DFT results

With hybrid DFT (HSE06), we obtain for the nitrogen-on-oxygen substitutional defect in InGaZnO4 (amorphous) (at an O site originally bonded to Ga at 1.84 Å, Ga at 1.88 Å, Zn at 2.03 Å, Fermi level at the conduction band minimum, against ½N2 and ½O2) (remark: a learned potential made the glass; not checked against measurements, and a related check on crystals missed; a single hole may be bound too weakly; one site in one model) a ΔE_f (charge 0) of 4.82 eV.

With RPBE//rev-vdW-DF2, we obtain for TiF2 on the Si-terminated (111) surface of C54-phase TiSi2 (remark: the same calculation in rev-vdW-DF2 missed its lab check) a formation energy E_f with respect to solid titanium and gaseous HF and H2 of -3.24 eV.